Computed values

r2SCAN on HSE06 geometries run on cubic diamond (C), S–S complex (SC–SC), charge +1, spin 1/2, about C2h symmetry, nucleus: C with 4 C at 1.52 to 1.55 Å, 3.91 Å from the atom with the most spin, mean of 4 alike (remark: in a test radical the isotropic part was over 25% off the all-electron value) finished: isotropic ¹³C hyperfine coupling a = 7.19 MHz, axial ¹³C hyperfine coupling b (A∥ = a + 2b) = 0.72 MHz
PBEsol on HSE06 geometries run on 4H-SiC, S incorporated on the Si sublattice (SSi), 4H polytype, charge -1, spin 1/2, on the quasi-cubic site of Si, about Cs symmetry, nucleus: C with 4 Si at 1.88 to 1.89 Å, 2.96 Å from the atom with the most spin, mean of 2 alike finished: isotropic ¹³C hyperfine coupling a = 20.3 MHz, axial ¹³C hyperfine coupling b (A∥ = a + 2b) = 0.29 MHz, net spin on the atom (in its Voronoi cell) = 0.012 electrons